Calculations on the initial uptake of tricarbonyl(cycloheptatriene)molybdenum after the inhibitor pyridine (100 Pa; a layer with a one-molecule gap in each cell wherever it stays) on bare Mo(110) versus amorphous Si3N4 with 4.3 NH2 and 4.3 NH per nm² (precursor at 10 Pa) with transition-state theory on r2SCAN+rVV10 (no better than guessing on published processes) (remark: this method missed its lab check on sticking probabilities; first steps on ideal surfaces, not a film's selectivity; one patch of a glass that a learned potential made; the slab has a lower form; this approach missed its lab check on selectivity; uptake on Mo(110) is rough) yield a log10 of the uptake rate on Mo(110) over that on Si3N4 (150 °C) of -0.4, a log10 of the uptake rate on Mo(110) over that on Si3N4 (250 °C) of -0.7 and a log10 of the uptake rate on Mo(110) over that on Si3N4 (350 °C) of -0.8.